Calculated properties

- bare Cu(111), (diisopropylamino)silane adsorbed, 0.88 nm² cell: r2SCAN+rVV10 adsorption energy of the intact molecule, negative when bound -1.24 eV
- clean Ru(0001) surface, trichloro(cyclopentadienyl)hafnium adsorbed on a full inhibitor layer of (dimethylamino)trimethylsilane (bound by SiMe3(NMe2) → SiC5H14N* + ½ H2; 1.9 per nm²), less one molecule per cell,, 1.57 nm² cell: rev-vdW-DF2//r2SCAN+rVV10 (remark: not checked against measurements) adsorption energy of the intact molecule, negative when bound -2.38 eV
- amorphous Al2O3 with 7.2 OH per nm², diethylzinc adsorbed, 1.11 nm² cell: ωB97M-V//r2SCAN+rVV10 (remark: not checked against measurements; one patch of a glass that a learned potential made; the slab has a lower form) adsorption energy of the intact molecule, negative when bound -1.15 eV
- amorphous SiO₂ surface with an OH density of 4.1 nm⁻², MoO2Br2 adsorbed on a full inhibitor layer of (dimethylamino)trimethylsilane (bound by SiMe3(NMe2) + H* → SiC3H9* + C2H7N; 2.8 per nm²), 1.45 nm² cell: r2SCAN+rVV10 (remark: not checked against measurements; one patch of a glass that a learned potential made; the slab has a lower form) adsorption energy of the intact molecule, negative when bound -0.46 eV